Simulation summary

manganous oxide (MnO) (R-3m)
functional: PBE+U
largest local magnetic moment (spin contribution): 4.601 μB
expt.: ordered moment = 4.7 μB (NaCl type, rhombohedrally distorted, for Mn)